{"formula": "gas-phase dissociative ionization e⁻ + EtCOOH → CH2C(O)OH⁺ (rearranged) + CH3 + 2 e⁻", "case": "parent molecule: propionic acid", "xc": "B2GP-PLYP-D3(BJ)//ωB97X-D3(BJ)", "remark": "this method's mean absolute error is over its lab check's limit", "thermodynamic threshold (T = 0 K) [eV]": 11.75}
{"formula": "polar dissociation of an isolated BiBr2 molecule to BiBr⁺ and Br⁻ by electron impact", "xc": "r²SCAN-D4//ωB97X-D3(BJ)", "remark": "not checked against measurements", "thermodynamic threshold (T = 0 K) [eV]": 7.13}
{"formula": "the gas-phase dissociative ionization e⁻ + HfHF2 → HfHF⁺ + F + 2 e⁻", "xc": "CCSD(T)//ωB97X-D3(BJ)", "remark": "not checked against measurements", "thermodynamic threshold (T = 0 K) [eV]": 14.22}
{"formula": "the gas-phase dissociative ionization e⁻ + PMe2(OSiMe3) → PMe(OSiMe3) + CH3⁺ + 2 e⁻", "xc": "PBE0-D3(BJ)//ωB97X-D3(BJ)", "remark": "not checked against measurements", "thermodynamic threshold (T = 0 K) [eV]": 12.97}
{"formula": "gas-phase electron–TeHI collision process yielding the TeH⁺ fragment ion, a neutral I atom and 2 free electrons", "xc": "ωB97M-V//ωB97X-D3(BJ)", "remark": "not checked against measurements", "thermodynamic threshold (T = 0 K) [eV]": 10.52}
{"formula": "gas-phase dissociative electron attachment e⁻ + ZnHPh → ZnPh + H⁻", "xc": "r²SCAN-D4//ωB97X-D3(BJ)", "remark": "not checked against measurements", "thermodynamic threshold (T = 0 K) [eV]": 2.61}
{"formula": "gas-phase dissociative electron attachment e⁻ + ZrCl2(OMe) → ZrCl2⁻ + OCH3", "xc": "ωB97M-V//ωB97X-D3(BJ)", "remark": "not checked against measurements", "thermodynamic threshold (T = 0 K) [eV]": 3.68}
{"formula": "the gas-phase dissociative ionization e⁻ + CoMe(CO)2 → Co(CO)2 + CH3⁺ + 2 e⁻", "xc": "PBE0-D3(BJ)//ωB97X-D3(BJ)", "remark": "not checked against measurements; the double hybrid and the other functionals disagree", "thermodynamic threshold (T = 0 K) [eV]": 11.92}
{"formula": "polar dissociation of an isolated CoF2Cl molecule to CoF2⁺ and Cl⁻ by electron impact", "xc": "r²SCAN-D4//ωB97X-D3(BJ)", "remark": "not checked against measurements", "thermodynamic threshold (T = 0 K) [eV]": 9.68}
{"formula": "polar dissociation of an isolated TiCl(NH3) molecule to Ti(NH3)⁺ and Cl⁻ by electron impact", "xc": "r²SCAN-D4//ωB97X-D3(BJ)", "remark": "not checked against measurements; a ground state's spin is unsure", "thermodynamic threshold (T = 0 K) [eV]": 6.68}
{"formula": "gas-phase dissociative electron attachment e⁻ + hmds → (CH3)2SiNSi(CH3)3⁻ + CH3", "case": "parent molecule: bis(trimethylsilyl)aminyl radical", "xc": "B2GP-PLYP-D3(BJ)//ωB97X-D3(BJ)", "remark": "not checked against measurements", "thermodynamic threshold (T = 0 K) [eV]": 1.00}
{"formula": "gas-phase ion-pair formation e⁻ + Me2CO → CH3CO⁺ + CH3⁻ + e⁻", "case": "parent molecule: acetone", "xc": "PBE0-D3(BJ)//ωB97X-D3(BJ)", "remark": "not checked against measurements", "thermodynamic threshold (T = 0 K) [eV]": 10.65}